InGaZnO4 (space group P2/m), Al on Ga's site next to Zn on Ga's site, Ga and Zn ordered in rows, charge -1; r²SCAN; q_Bader(O) for one atom 3.3 Å from the defect center: -1.39 e; q_Bader(O) for one atom 3.4 Å from the defect center: -1.29 e; mean Bader charge per atom for 2 Ga atoms lying 3.6 Å from the defect center: 1.93 e
hydroxylated α-Al2O3(0001), with 15.3 bridging OH per nm², surface O atom (bonded to 2 Al, and to Zn of the adsorbate; accepting an H bond from O; 0.1 Å below the adsorbate-free surface's top heavy atom) beside the adsorbed product of the step O-H* + ZnEt2 → O-ZnEt* + C2H6, coverage 0.73 per nm²; r²SCAN on r²SCAN+rVV10 geometries (remark: the product may have lower forms); ground-state q_Bader(O): -1.50 e; Bader atomic charge q(O) in the core-hole final state, hole charge counted: -0.87 e
SiO2 (amorphous, dried, strained and exposed Si, free OH: 1.4/nm²), surface O atom (bonded to 2 Si, and to Mo of the adsorbate; 0.8 Å below the adsorbate-free surface's top heavy atom; one of 2 alike) beside reacted Mo(NMe2)4 (split into C6H18MoN3 (on O) and C2H6N (on Si)), 0.69 nm⁻² coverage; r²SCAN on r²SCAN+rVV10 geometries (remark: one small patch, and a learned potential made the glass; the surface is metastable, as it has a lower form; other products may be lower; less sure, as electrons probably drifted into a level that the hole pulls down); Bader atomic charge q(O) in the core-hole final state, hole charge counted: -0.96 e
amorphous SiO2 layer between (001)-oriented TiN electrodes with an additional 1.7 oxygen atoms per square nanometre, O atom (bonded to 2 Si at 1.71 Å and 1 Ti at 2.19 Å; 2.1 Å into the amorphous SiO2 from the electrode's outer plane) in a stack; r²SCAN (remark: one small model of the interface); q_Bader(O) in the ground state: -1.66 e; number of screening electrons drawn onto the core-hole atom in states within roughly 1 eV of the Fermi energy: 0.00
Si(100)-(2×1):Cl with Cl–Si–Si–Cl dimers, O atom (in Cl2MoO2; bonded to Mo) of reacted MoO2Cl2 (turned into Cl3MoO2 (with Cl from the slab, on Si)), 0.85 nm⁻² coverage; r²SCAN on r²SCAN+rVV10 geometries (remark: other products may be lower); ground-state q_Bader(O): -0.67 e
Ru(0001) with a quarter monolayer of atomic oxygen adsorbed at hcp hollows in a (2×2) arrangement, O atom (bonded to H and C; donating an H bond to O) of intact adsorbed HCOOH, 0.99 nm⁻² coverage; r²SCAN on r²SCAN+rVV10 geometries; ground-state q_Bader(O): -1.25 e; Bader atomic charge q(O) in the core-hole final state, hole charge counted: -0.77 e; increase in the adsorbate's Bader electron population with the core hole (an overestimate of the charge transfer): 0.55
IrAl (space group Pm-3m, no. 221), point defect O(i), lowest-energy site, O coordinated by 2 Al and 2 Ir; r²SCAN (remark: the real crystal is probably full of vacancies, unlike this ideal one); Bader charge on O: -1.43 e; V_Bader(O): 8.9 Å^3
half-monolayer (2×1) phase of O in triply coordinated sites on Mo(110), surface O atom (bonded to H and 3 Mo; donating an H bond to O; 0.2 Å above the adsorbate-free surface's top heavy atom) beside reacted MeSO3H (split into CH3O3S (on Mo) and H (on O)), 0.89 nm⁻² coverage; r²SCAN on r²SCAN+rVV10 geometries (remark: other products may be lower); ground-state q_Bader(O): -1.30 e; Bader atomic charge q(O) in the core-hole final state, hole charge counted: -0.89 e
clean monoclinic HfO2(001) surface, O atom (bonded to H and C, and to Hf of the surface; donating an H bond to O) of intact adsorbed acetylacetone (enol), 0.95 nm⁻² coverage; r²SCAN on r²SCAN+rVV10 geometries (remark: the surface is metastable, as it has a lower form; at best metastable, as a reacted form is lower; a bond of the surface opens); ground-state q_Bader(O): -1.19 e; Bader atomic charge q(O) in the core-hole final state, hole charge counted: -0.77 e; increase in the adsorbate's Bader electron population with the core hole (an overestimate of the charge transfer): 0.24
TiSi2 (space group Fddd), O migration by the interstitial mechanism, at the highest saddle for diffusion in three dimensions, O next to 3 Si and 1 Ti; r²SCAN; Bader charge on O: -1.69 e; V_Bader(O): 10.1 Å^3
hydroxylated bixbyite Y2O3(111), with 3.1 bridging OH per nm², surface O atom (bonded to H and 3 Y; level with the surface's top heavy atom; one of 3 alike); r²SCAN on r²SCAN+rVV10 geometries; ground-state q_Bader(O): -1.41 e; Bader atomic charge q(O) in the core-hole final state, hole charge counted: -0.84 e
(111) surface of iridium with 25% of its fcc hollows occupied by oxygen in a 2×2 superstructure, surface O atom (bonded to H and 2 Ir; 0.4 Å above the adsorbate-free surface's top heavy atom) beside the adsorbed product of the step Ru(EtCp)2 → C14H17Ru* + H* (Ru(EtCp)2 dissociates at a C-H bond of an ethyl's CH3), 0.98 nm⁻² coverage; r²SCAN on r²SCAN+rVV10 geometries (remark: the product may have lower forms); ground-state q_Bader(O): -1.06 e; Bader atomic charge q(O) in the core-hole final state, hole charge counted: -0.78 e
clean (10-10) surface of GaN, O atom (in ClMoO2; bonded to Mo, and to Ga of the surface) of the adsorbed product of the step MoO2Cl2 → MoO2Cl* + Cl*, 1.01 nm⁻² coverage; r²SCAN on r²SCAN+rVV10 geometries (remark: the product may have lower forms; less sure, as electrons probably drifted into a level that the hole pulls down); Bader atomic charge q(O) in the core-hole final state, hole charge counted: -0.66 e; increase in the adsorbate's Bader electron population with the core hole (an overestimate of the charge transfer): 0.50
bare TiO2 anatase (101) surface, surface O atom (bonded to 2 Ti, and to Mo of the adsorbate; level with the adsorbate-free surface's top heavy atom) beside intact adsorbed MoO2Cl2, 0.86 nm⁻² coverage; r²SCAN on r²SCAN+rVV10 geometries (remark: partly dissociated, with a bond stretched by over 18%); ground-state q_Bader(O): -1.15 e; Bader atomic charge q(O) in the core-hole final state, hole charge counted: -0.75 e
tetragonal rutile stannic oxide, point defect Hf(Sn), charge 0, atom: O with 2 Sn at 2.05 to 2.07 Å and 1 Hf at 2.08 Å, 2.1 Å from the defect; r²SCAN; O Bader charge q (ground state): -1.30 e; change in O Bader charge relative to the perfect crystal: -0.01 e
2H-WSe2 (space group P63/mmc), O on Se's site next to P on Se's site, 2H polytype, at the measured lattice, charge -1, atom: O with 3 W at 2.07 to 2.08 Å, part of the defect; r²SCAN; O Bader charge q (ground state): -1.10 e
wurtzite zinc(II) oxide, Zn(i)-N(O), charge +1, atom: O with 5 Zn at 2.01 to 2.32 Å, 2.3 Å from the defect; r²SCAN; O Bader charge q (ground state): -1.29 e; change in O Bader charge relative to the perfect crystal: -0.02 e
clean (100) surface of TiN, O atom (bonded to O, and to Ti of the surface; one of 2 alike) of intact adsorbed O2, 0.86 nm⁻² coverage; r²SCAN on r²SCAN+rVV10 geometries; ground-state q_Bader(O): -0.55 e; Bader atomic charge q(O) in the core-hole final state, hole charge counted: -0.39 e; increase in the adsorbate's Bader electron population with the core hole (an overestimate of the charge transfer): 0.76
bare (110) surface of rutile GeO2, surface O atom (bonded to 3 Ge; 2.4 Å below the surface's top heavy atom; one of 6 alike); r²SCAN on r²SCAN+rVV10 geometries; ground-state q_Bader(O): -1.30 e; Bader atomic charge q(O) in the core-hole final state, hole charge counted: -0.80 e
clean monoclinic ZrO2(-111) surface, surface O atom (bonded to O and 3 Zr; 2.5 Å below the adsorbate-free surface's top heavy atom; O-O 1.48 Å, O-Zr 2.20 to 2.68 Å) beside reacted F2 (split into 2 × F (on Zr)), 0.75 nm⁻² coverage; r²SCAN on r²SCAN+rVV10 geometries (remark: other products may be lower; less sure, as electrons probably drifted into a level that the hole pulls down); Bader atomic charge q(O) in the core-hole final state, hole charge counted: -0.41 e
clean Ge(100)-p(2×2) with buckled dimers, O atom (bonded to 2 Ge of the surface) of reacted O2 (split into 2 × O (on Ge)), 0.78 nm⁻² coverage; r²SCAN on r²SCAN+rVV10 geometries (remark: other products may be lower); ground-state q_Bader(O): -1.22 e; Bader atomic charge q(O) in the core-hole final state, hole charge counted: -0.76 e; increase in the adsorbate's Bader electron population with the core hole (an overestimate of the charge transfer): 0.54
gaseous triisopropoxooxovanadium (VO(OiPr)3), O atom (bonded to V), single molecule in vacuum; r²SCAN on r²SCAN+rVV10 geometries; ground-state q_Bader(O): -0.81 e; Bader atomic charge q(O) in the core-hole final state, hole charge counted: -0.52 e
bixbyite indium(III) oxide, F(i)-Ga(In), charge q = -1, host site In (CN 6, d(In–O) = 2.18 Å); r²SCAN; q_Bader(O) for one atom 0.8 Å from the defect center: -1.29 e; q_Bader(In) for one atom 1.9 Å from the defect center: 1.98 e; q_Bader(O) for one atom 2.3 Å from the defect center: -1.29 e; q_Bader(In) for one atom 2.3 Å from the defect center: 1.99 e; mean Bader charge per atom for 2 O atoms lying 2.7 Å from the defect center: -1.29 e; q_Bader(O) for one atom 2.8 Å from the defect center: -1.28 e
4H-SiC(0001) with each outermost Si capped by one OH, surface O atom (bonded to Si, and to Mo of the adsorbate; level with the adsorbate-free surface's top heavy atom) beside the adsorbed product of the step O-H* + MoO2Cl2 → O-MoO2Cl* + HCl, 1.02 nm⁻² coverage; r²SCAN on r²SCAN+rVV10 geometries (remark: an idealized termination; the product may have lower forms); ground-state q_Bader(O): -1.39 e; Bader atomic charge q(O) in the core-hole final state, hole charge counted: -0.84 e